Within r2SCAN, a disordered solid solution of Ti2Ga0.75Sn0.25C [P63/mmc] is found to have an avg. NN spacing (Ti–Ga) of 2.85 Å, an avg. NN spacing (Ti–Sn) of 2.89 Å, an average NN distance d(Ga–Ga) of 3.06 Å, an avg. NN spacing (Ga–Sn) of 3.12 Å and an average NN distance d(Sn–Sn) of 3.20 Å.
Within r²SCAN with HSE06 band edges, a vacant rhodium site (VRh) in protactinium rhodium antimonide (Pa3Rh3Sb4) [I-43d] (remark: further charges may be stable) is found to have an unpaired electron number in the q = +1 state of 0.00, an unpaired electron number in the q = 0 state of 1 and an unpaired electron number in the q = -1 state of 2.
A dilute Nb impurity in Heusler MgPd2Sb was studied in r2SCAN (remark: it replaces Mg), where its heat of solution ΔH_sol at the solubility limit equals 0.59 eV and its volume difference relative to the pure host equals 3.2 Å³ per solute atom.
Within r²SCAN+rVV10, ordered Cd0.875Zn0.125Te(110) surface [F-43m] (outermost layer Te, subsurface a half-occupied layer of Cd4Te2 and Cd3ZnTe4) is found to have a γ_surf of 0.46 J m⁻².
Within r2SCAN, the (01-12) surface of Ba3(PO4)2 [R-3m] (ending in BaO over O) is found to have an occupied surface-state energy relative to the VBM of 0.68 eV and an isotropic surface stress f (tensile positive) of 1.7 N/m.
The sulfur self-interstitial (S_i) in copper thiophosphate (Cu3PS4) [Pmn21] was studied in r²SCAN with HSE06 band edges (remark: further charges may be stable), where its ε(0/-) − E_v equals 1.44 eV and its E_c − ε(0/-) equals 0.81 eV.
CaGe(PO4)2(101) surface [C2/m] (outermost layer 2 O, subsurface 2 O and P, from the bulk band edges) was studied in HSE06, where its ionization potential equals 8.77 eV.
Within r2SCAN, a neutral vacant oxygen site (VO) in silver(I) carbonate (Ag2CO3) [P21/m] (site 4f at 0.29 0.63 0.41, O-rich) is found to have an energy of formation of 3.35 eV.
Within r²SCAN+rVV10 with HSE06 band edges, indium-site magnesium (MgIn) in wurtzite indium(III) antimonide (in the growth that favours it most) is found to have an energy of formation for net charge 0 with the electron chemical potential at the VBM of 0.49 eV and an energy of formation for net charge -1 with the electron chemical potential at the VBM of 0.52 eV.
Arsenic-site oxygen (OAs) in ordered InAs0.5P0.5 [I-42d] was studied in r²SCAN+rVV10 with HSE06 band edges, where its unpaired electron number in the q = +1 state equals 0.00 and its unpaired electron number in the q = 0 state equals 1.
wolframite-type indium vanadate(010) surface [P2/c] (outermost layer 2 O, subsurface V) was studied in r2SCAN, where its unoccupied surface-state position below the conduction band edge equals 0.14 eV and its isotropic surface stress f (tensile positive) equals 1.7 N/m.
Within r²SCAN with HSE06 band edges, a vacant rhodium site (VRh) in RhSbAs [P21/c] (in the growth that favours it most) (remark: further charges may be stable) is found to have a midgap formation energy of 2.79 eV.
A disordered solid solution of Gd0.25Y1.75WO6 [P212121] was studied in HSE06, where its theoretical band gap E_g equals 4.98 eV.
The (210) surface of MgCd3S4 [P-43m] (ending in half a plane of Cd over half a plane of S, Mg (out of MgCd) and 2 S, from the bulk band edges) was studied in HSE06, where its E_vac − E_CBM equals 3.70 eV.
Germanium-site antimony (SbGe) in ordered Cd0.5Zn0.5GeP2 [I-4] (site 2d at 0 0.5 0.75) was studied in r²SCAN with HSE06 band edges, where its ε(+/0) − E_v equals 1.36 eV, its E_c − ε(+/0) equals 0.48 eV, its ε(0/-) − E_v equals 1.70 eV and its E_c − ε(0/-) equals 0.15 eV.
Within HSE06, a disordered solid solution of Sr0.75Ca0.25Ta2O6 [Pnma] is found to have a separation between the VBM and the conduction-band edge close to wave vector (0, 0.25, 0) of 5.20 eV.
Within r²SCAN+rVV10 with HSE06 band edges, the hydrogen interstitial (H_i) in SiSeS [P21/c] (in the growth that favours it most) is found to have an energy of formation for net charge +1 with the electron chemical potential at the VBM of 0.04 eV, an energy of formation for net charge 0 with the electron chemical potential at the VBM of 2.52 eV and an energy of formation for net charge -1 with the electron chemical potential at the VBM of 3.94 eV.
Ba2SmCu3O6 [P4/mmm] was studied in r2SCAN, where its nearest-neighbour Cu–O distance equals 1.80 Å, its nearest-neighbour Sm–O distance equals 2.44 Å and its nearest-neighbour Ba–O distance equals 2.78 Å.
The (101) surface plane of tristrontium silicate (Sr3SiO5) [I4/mcm] (outermost layer a half-occupied layer of O, subsurface O and Sr, from the bulk band edges) was studied in r2SCAN, where its E_vac − E_CBM equals 0.38 eV.
rock-salt barium telluride(110) surface [Fm-3m] (outermost layer a half-occupied layer of BaTe, subsurface BaTe) was studied in r²SCAN+rVV10, where its γ_surf equals 0.56 J m⁻².
Within r²SCAN+rVV10, Zn3Te2Se(13-3) surface [Cc] (outermost layer a half-occupied layer of Zn, subsurface Zn, from the bulk band edges) is found to have an ionization potential of 5.42 eV.
YSbF8(001) surface [P21/m] (outermost layer a half-occupied layer of F, subsurface a half-occupied layer of F and Sb, from the bulk band edges) was studied in r2SCAN, where its E_vac − E_CBM equals 5.35 eV.
Within HSE06, the (10-1) surface plane of cesium titanium chloride (CsTi2Cl7) [P21/m] (outermost layer Cl, subsurface 2 Cl, from the bulk band edges) is found to have an E_vac − E_CBM of 3.90 eV.
intermetallic YSc5In6(001) surface [Immm] (outermost layer Sc2In2, subsurface Sc2In2) was studied in r2SCAN, where its work function equals 3.82 eV.